| Formula | Space group | Functional | Remark | ω_max(Γ) [cm-1] |
|---|---|---|---|---|
| hexagonal GeRu3Si2Ta3 | P-62m, hexagonal | GGA-PBEsol | without LO-TO splitting | 414 |
| orthorhombic BeMg2Te3 | Cmc2_1, orthorhombic | PET-OMAD-S+D3(BJ) (machine-learned potential) | without LO-TO splitting | 472 |
| hexagonal AuNaS | P6_3/mmc, hexagonal | LDA | without LO-TO splitting | 180 |
| orthorhombic CuPt2Zn | Cmmm, orthorhombic | GGA-PBEsol | without LO-TO splitting | 238 |
| orthorhombic Co4MoRu2W | Amm2, orthorhombic | MACE-MPA-0 (machine-learned potential) | without LO-TO splitting | 233 |
| cubic NbNi | Pm-3m, cubic | GGA-PBEsol | without LO-TO splitting | 135 |
| monoclinic AsLa4Te2Ti | P2/m, monoclinic | MACE-MPA-0 (machine-learned potential) | without LO-TO splitting | 147 |
| Au9ZnGa2 | P4/mmm | PET-OMat-S (machine-learned potential) | without LO-TO splitting | 128 |
| rhombohedral Cd2Mg3Pt2 | R-3m, rhombohedral | PET-OMat-S (machine-learned potential) | without LO-TO splitting | 300 |
| orthorhombic B3GaP2Sb2 | Amm2, orthorhombic | GGA-PBEsol | without LO-TO splitting | 643 |
| tetragonal PbSnTe3Zn | I4mm, tetragonal | GGA-PBEsol | without LO-TO splitting | 154 |
| tetragonal AuCu2In8Pd | I4/mmm, tetragonal | HSE | without LO-TO splitting | 168 |